We ran r2SCAN on the P21/c monoclinic phase of Hf0.75Zr0.25O2 with Ge dopants occupying 3.12% of cation sites (zero external stress, random alloy modelled by one Hf23Zr8GeO64 SQS) (remark: not checked against measurements) and found that its energy difference from the polar Pca2_1 phase, E − E(Pca2_1) is -55.5 meV per formula unit.
We ran dielectric-dependent r2SCAN hybrid on r2SCAN geometries on interstitial silver at the 30° Shockley partial with an cadmium core in cadmium telluride CdTe [F-43m, cubic] (Burgers vector 1/6⟨112⟩, line along ⟨110⟩, glide plane (111), core structure: glide set, unreconstructed, one defect per 18.5 Å of line) (remark: the same calculation in r2SCAN missed its lab check in Si; only the best place tried, as it's hardly bound or is repelled; includes the potential of a charged line, which depends on the cell) and found that its segregation energy to the dislocation for charge state +1, sign chosen so that positive means attraction is -0.18 eV.
We ran DD-PBE0 on HSE06 geometries on Rh at the Hf position (Rh_{Hf}) in monoclinic HfO2 (charge 0, spin 1/2, about C1 symmetry, nucleus: O with 1 Rh at 1.91 Å and 2 Hf at 2.09 to 2.16 Å, 1.91 Å from the atom with the most spin) and found that its ¹⁷O isotropic hyperfine coupling constant is -7.12 MHz, its axial component of the ¹⁷O hyperfine tensor, (A∥ − A_iso)/2 is -18.8 MHz, its oxygen-17 quadrupole coupling constant (QCC) is -5.95 MHz and its spin density integrated over the atom's Voronoi cell is 0.101 electrons.
We ran r2SCAN on a regular As-As bond with added NH near the interface of Al2O3 on As-terminated GaAs(001) (1.0 Å into the GaAs from interface 1, the upper As-terminated (001) face of GaAs against Al2O3) (remark: one site in one model; a lower structure may be missing; the passivant doesn't stay bonded at the defect; includes a wider rearrangement of the stack; the same calculation in HSE06 missed its lab check) and found that its -1/-2 CTL relative to the GaAs VBM is 0.10 eV.